Computed values

With mTASK, we obtain for Ba4Cu2O4IClBr2 in Amm2 a density of states within about 0.4 eV of the Fermi level of 0.129 states/eV per atom.
Calculations on a Zr atom occupying a Sr lattice site in strontium calcium germanide SrCaGe in P31m (sublattice concentration 1/9) with optPBE-vdW (remark: doubtful: it includes the strain energy of another functional's geometry) yield a substitution energy of 1.8 eV.
With HSE06, we obtain for Co7Ga3 in C2/m a net magnetic moment of 1.2 μB/atom.
Calculations on the (11$\bar{2}$0) facet of calcium sulfide Ca$_{4}$S$_{3}$ in R$\bar{3}$m (9.9 Å thin film) with r²SCAN+D3(BJ)-ATM yield a theoretical band gap of 0.0 eV.